{"formula": "VCo6Ga5", "sg": "No. 65", "xc": "r2SCAN", "NN Co–Ga separation [Å]": 2.45, "NN V–Co separation [Å]": 2.46}
{"formula": "CuSc2Se4", "sg": "No. 227", "xc": "r2SCAN", "NN Cu–Se separation [Å]": 2.41, "NN Sc–Se separation [Å]": 2.69}
{"formula": "TiPd3In", "sg": "No. 15", "xc": "r2SCAN", "NN Ti–Pd separation [Å]": 2.68, "NN Pd–In separation [Å]": 2.73}
{"formula": "Rb2KNaBr4", "sg": "No. 10", "xc": "r2SCAN+rVV10", "NN Na–Br separation [Å]": 3.09, "NN K–Br separation [Å]": 3.22, "NN Rb–Br separation [Å]": 3.33}
{"formula": "AlSnSe", "sg": "No. 166", "xc": "r2SCAN+rVV10", "NN Al–Se separation [Å]": 2.54, "NN Al–Sn separation [Å]": 2.63}
{"formula": "Y3Au7Ga4", "sg": "No. 12", "xc": "r2SCAN", "NN Au–Ga separation [Å]": 2.52, "NN Y–Ga separation [Å]": 3.10}
{"formula": "Ta3MoSeS7", "sg": "No. 160", "xc": "r2SCAN+rVV10", "NN Mo–S separation [Å]": 2.42, "NN Ta–S separation [Å]": 2.46, "NN Mo–Se separation [Å]": 2.54}
{"formula": "Fr3PaSe4", "sg": "No. 65", "xc": "r2SCAN+rVV10", "NN Pa–Se separation [Å]": 2.66, "NN Fr–Se separation [Å]": 3.50}
{"formula": "Ru2FeSi", "sg": "P4/mmm", "xc": "r2SCAN", "NN Ru–Si separation [Å]": 2.51, "NN Ru–Fe separation [Å]": 2.59}
{"formula": "Sc2Zr3Si4", "sg": "No. 14", "xc": "r2SCAN", "shortest Si–Si distance [Å]": 2.46, "NN Zr–Si separation [Å]": 2.67, "NN Sc–Si separation [Å]": 2.80}
{"formula": "Si2PoSe3", "sg": "No. 8", "xc": "r2SCAN+rVV10", "NN Si–Se separation [Å]": 2.29, "NN Si–Po separation [Å]": 2.60}
{"formula": "Rb2MgBe2Se4", "sg": "No. 12", "xc": "r2SCAN", "NN Be–Se separation [Å]": 2.20, "NN Mg–Se separation [Å]": 2.68, "NN Rb–Se separation [Å]": 3.42}
{"formula": "Ca2Pt2Cu", "sg": "C2/c", "xc": "r2SCAN", "NN Pt–Cu separation [Å]": 2.54, "NN Ca–Pt separation [Å]": 2.96}
{"formula": "V2WMo2", "sg": "No. 12", "xc": "r2SCAN", "NN V–Mo separation [Å]": 2.64, "NN W–Mo separation [Å]": 2.66}
{"formula": "Zr2Ta3Si4", "sg": "No. 14", "xc": "r2SCAN", "shortest Si–Si distance [Å]": 2.41, "NN Ta–Si separation [Å]": 2.55, "NN Zr–Si separation [Å]": 2.74}
{"formula": "MgPd2In", "sg": "No. 123", "xc": "r2SCAN", "NN Mg–Pd separation [Å]": 2.78, "NN Pd–In separation [Å]": 2.78}
{"formula": "Fr4H2S", "sg": "I-42d", "xc": "r2SCAN+rVV10", "NN Fr–H separation [Å]": 3.23, "NN Fr–S separation [Å]": 3.36}
{"formula": "YPt4GaAl2", "sg": "No. 166", "xc": "r2SCAN", "NN Pt–Al separation [Å]": 2.51, "NN Pt–Ga separation [Å]": 2.51, "NN Y–Pt separation [Å]": 3.05}
{"formula": "Ta14NbMo", "sg": "No. 65", "xc": "r2SCAN", "NN Ta–Mo separation [Å]": 2.78, "NN Ta–Nb separation [Å]": 2.81, "shortest Ta–Ta distance [Å]": 2.82}
{"formula": "RbSn(SO4)2", "sg": "No. 147", "xc": "r2SCAN", "NN S–O separation [Å]": 1.45, "NN Sn–O separation [Å]": 2.23, "NN Rb–O separation [Å]": 3.03}
{"formula": "TiNb2Mo", "sg": "Immm", "xc": "r2SCAN", "NN Nb–Mo separation [Å]": 2.70, "NN Ti–Mo separation [Å]": 2.81}
{"formula": "YAgSi2", "sg": "No. 63", "xc": "r2SCAN", "shortest Si–Si distance [Å]": 2.28, "NN Ag–Si separation [Å]": 2.55, "NN Y–Si separation [Å]": 3.02}
{"formula": "Mg3TiPt2", "sg": "Fd-3m", "xc": "r2SCAN", "NN Ti–Pt separation [Å]": 2.63, "NN Mg–Pt separation [Å]": 2.76}
{"formula": "Ti9Mn2Ru18B8", "sg": "No. 127", "xc": "r2SCAN", "NN Ru–B separation [Å]": 2.15, "shortest Mn–Mn distance [Å]": 2.46, "NN Ti–Ru separation [Å]": 2.54, "NN Ti–B separation [Å]": 2.62}
{"formula": "CsHgAl2Cl8", "sg": "No. 148", "xc": "r2SCAN+rVV10", "NN Al–Cl separation [Å]": 2.15, "NN Hg–Cl separation [Å]": 3.00, "NN Cs–Cl separation [Å]": 3.59}
{"formula": "Sc2SbAs", "sg": "No. 194", "xc": "r2SCAN", "NN Sc–As separation [Å]": 2.76, "NN Sc–Sb separation [Å]": 2.94}
{"formula": "C3H6Cl4CuN2O", "sg": "P21/c", "xc": "r2SCAN+rVV10", "NN O–H separation [Å]": 0.97, "NN N–H separation [Å]": 1.02, "NN C–H separation [Å]": 1.07, "NN C–N separation [Å]": 1.33, "NN C–Cl separation [Å]": 1.68, "NN Cu–O separation [Å]": 2.03}
{"formula": "Er3Ru4Si12", "sg": "No. 64", "xc": "r2SCAN", "NN Ru–Si separation [Å]": 2.31, "NN Er–Si separation [Å]": 2.95}
{"formula": "Na3LiU2Te6", "sg": "C2/m", "xc": "r2SCAN+rVV10", "NN U–Te separation [Å]": 3.05, "NN Li–Te separation [Å]": 3.10, "NN Na–Te separation [Å]": 3.17}
{"formula": "KOs(PO4)2", "sg": "No. 148", "xc": "r2SCAN", "NN P–O separation [Å]": 1.48, "NN Os–O separation [Å]": 1.94, "NN K–O separation [Å]": 2.94}
{"formula": "Y2Ru12Si7", "sg": "No. 174", "xc": "r2SCAN", "NN Ru–Si separation [Å]": 2.28, "NN Y–Si separation [Å]": 3.04}
{"formula": "La2YSe4", "sg": "No. 63", "xc": "r2SCAN+rVV10", "NN Y–Se separation [Å]": 2.88, "NN La–Se separation [Å]": 2.94}